Computed values

| Crystal | System | Theory | Remark | log10(r_net / s⁻¹) per site at 150 °C, competing reactions neglected | log10(r_net / s⁻¹) per site at 250 °C, competing reactions neglected | log10(r_net / s⁻¹) per site at 350 °C, competing reactions neglected |
|---|---|---|---|---|---|---|
| amorphous SiO2 surface with an OH density of 4.1 nm⁻² | reaction O-H* + Hf(NMe2)4 → O-Hf(NMe2)3* + HNMe2 (Hf(NMe2)4 = tetrakis(dimethylamido)hafnium) at a full inhibitor layer of 2,2,6,6-tetramethyl-3,5-heptanedione (enol) (bound by Hthd + OH* → C11H19O2* + H2O; 1.4 per nm²), 1.45 nm² cell, gas at 10 Pa | transition-state theory on rev-vdW-DF2//r²SCAN+rVV10 | not checked against measurements; from a constrained structure, not a true saddle; one patch of a glass that a learned potential made; the reference layer relaxed to a lower form; the slab has a lower form; with estimated vibrations | -12.6 | -11.2 | -10.3 |